At the HSE06 ΔSCF on r²SCAN+rVV10 geometries level, a surface Al atom (bonded to 3 O, and to C of the adsorbate; 0.4 Å above the adsorbate-free surface's top heavy atom; one of 2 alike) beside intact adsorbed AlMe2(OiPr) on clean α-Al2O3(0001) (surface concentration Γ = 0.73 nm⁻²) (remark: its lab check passed, but had no case like this; at best metastable, as a reacted form is lower) shows an Al 2p3/2 chemical shift referenced to the substrate's own Al 2p3/2 line of 0.22 eV.